Computed values

Formula & Space group & System & Theory & Remark & Result & expt. \\
\hline
GaLaNi & P4/nmm & - & DFT-LDA & - & density of states within about 0.2 eV of the Fermi level 0.645 states/eV per atom & - \\
B2 ruthenium monosilicide & - & - & HSE06 hybrid DFT & - & density of states within about 0.2 eV of the Fermi level 0.090 states/eV per atom & - \\
Pt$_{5}$V & Cmmm & - & AM05 & - & density of states within about 0.2 eV of the Fermi level 1.156 states/eV per atom; spin polarisation near the Fermi level 21.79 %; largest spin moment on one atom 0.663 μB & - \\
GeZn$_{3}$ & Pm$\bar{3}$m & using the Cu$_{3}$Ge cell parameters & r2SCAN meta-GGA & - & density of states within about 0.2 eV of the Fermi level 0.233 states/eV per atom; mean Fermi velocity 15.44 10⁵ m/s; Drude plasma energy (mean over directions) 11.17 eV; resistivity times mean free path, ρλ (mean over directions) 6.460 10⁻¹⁶ Ω m² & - \\
bismuth oxytelluride & I4/mmm & +1% axial strain in the [001] direction & WC & - & density of states within about 0.2 eV of the Fermi level 0.071 states/eV per atom & - \\
AuBa & R$\bar{3}$m & using the BaIr cell parameters & r2SCAN meta-GGA & doubtful & density of states within about 0.2 eV of the Fermi level 0.740 states/eV per atom; mean Fermi velocity 2.619 10⁵ m/s; Drude plasma energy (mean over directions) 1.765 eV; Drude plasma energy (along c) 2.095 eV & - \\
A15 AuTa$_{3}$ & - & under biaxial strain of +1% in the (001) plane & r2SCAN meta-GGA & - & density of states within about 0.2 eV of the Fermi level 1.382 states/eV per atom; energy relative to the unstrained cell 4.771 meV/atom; mean in-plane stress, positive in tension 4.391 GPa & - \\
Co$_{3}$IrNb$_{4}$ & I4/mmm & -4.5% uniaxial deformation along [110], cell otherwise fixed & HSE06 hybrid DFT & - & density of states within about 0.2 eV of the Fermi level 0.720 states/eV per atom; energy relative to the unstrained cell 28.50 meV/atom; uniaxial stress, positive in tension -14.69 GPa & - \\
GeMn$_{3}$ & Fm$\bar{3}$m & - & HISS & - & density of states within about 0.2 eV of the Fermi level 0.495 states/eV per atom; spin polarisation near the Fermi level -61.75 %; largest spin moment on one atom 4.369 μB & GeMn3 (D0_19, P63/mmc): ordered moment = 2.4 μB (for Mn, 77 K, composition Mn3.4Ge) \\
AlCGd$_{3}$ & Pm$\bar{3}$m & (001)-plane biaxial strain: -3.6%, cell clamped out of plane & optB88-vdW+U+SOC & - & density of states within about 0.2 eV of the Fermi level 0.504 states/eV per atom; largest spin moment on one atom 6.864 μB; largest orbital moment on one atom, in size 0.006 μB & - \\
SnZn & P$\bar{6}$m2 & - & rMS-RPBEl & - & density of states within about 0.2 eV of the Fermi level 0.396 states/eV per atom; mean Fermi velocity 14.33 10⁵ m/s & - \\
ScP2 & P6/mmm & - & r2SCAN meta-GGA & - & density of states within about 0.2 eV of the Fermi level 0.426 states/eV per atom; mean Fermi velocity 8.787 10⁵ m/s & - \\
TaSi & Pnma & +0.5% uniaxial strain along [001] & HSEsol+SOC & - & density of states within about 0.2 eV of the Fermi level 0.400 states/eV per atom; energy relative to the unstrained cell 0.402 meV/atom; uniaxial stress, positive in tension 1.782 GPa & - \\
A15 NiV$_{3}$ & - & - & r2SCAN+rVV10 & - & density of states within about 0.2 eV of the Fermi level 1.381 states/eV per atom & - \\
MoRuVW & F$\bar{4}$3m & - & MS2 & - & density of states within about 0.2 eV of the Fermi level 0.928 states/eV per atom; mean Fermi velocity 3.480 10⁵ m/s & - \\
Pt8NiPd & P4/m & +0.8% biaxial strain in the (001) plane & r2SCAN meta-GGA & doubtful: the run may have ended in a false, metastable or unconverged electronic or spin state & density of states within about 0.2 eV of the Fermi level 1.359 states/eV per atom; spin polarisation near the Fermi level -23.09 %; largest spin moment on one atom 1.073 μB; energy relative to the unstrained cell 1.379 meV/atom & - \\
HfSi$_{4}$Ti$_{2}$W & Pm & - & r2SCAN+SOC & - & density of states within about 0.2 eV of the Fermi level 0.475 states/eV per atom & - \\
Ir$_{2}$Ni & P$\bar{3}$m1 & +2% uniaxial deformation along [11$\bar{2}$0], cell otherwise fixed & r2SCAN+rVV10 & - & density of states within about 0.2 eV of the Fermi level 1.095 states/eV per atom; mean Fermi velocity 4.424 10⁵ m/s; spin polarisation near the Fermi level -22.54 %; largest spin moment on one atom 0.563 μB; energy relative to the unstrained cell 9.552 meV/atom; uniaxial stress, positive in tension 11.23 GPa & - \\
I$_{2}$OOs & Immm & - & rVV10 & - & density of states within about 0.2 eV of the Fermi level 0.389 states/eV per atom; mean Fermi velocity 5.623 10⁵ m/s & - \\
AlCo$_{3}$Pt$_{2}$ & P2/m & - & DFT (PBEsol) & - & density of states within about 0.2 eV of the Fermi level 1.257 states/eV per atom; spin polarisation near the Fermi level -54.43 %; shear modulus (Hill average) 97.08 GPa; Young's modulus (Hill average) 253.2 GPa; largest spin moment on one atom 1.325 μB; Poisson's ratio (Hill average) 0.304 & - \\
HfMo$_{4}$Sc & F$\bar{4}$3m & at a pressure of 5 GPa & HISS & - & density of states within about 0.2 eV of the Fermi level 0.564 states/eV per atom & - \\
AgAlCaZn$_{2}$ & Imm2 & using the SrAgZn$_{2}$Al cell parameters & SCAN & - & density of states within about 0.2 eV of the Fermi level 0.478 states/eV per atom & - \\
CuLa$_{2}$Pd & P4/mmm & - & MGGAC & - & density of states within about 0.2 eV of the Fermi level 1.040 states/eV per atom; mean Fermi velocity 3.759 10⁵ m/s & - \\
Cr$_{2}$Mn & Cmcm & under biaxial strain of +1.6% in the (010) plane & DFT-LDA & - & density of states within about 0.2 eV of the Fermi level 1.318 states/eV per atom & - \\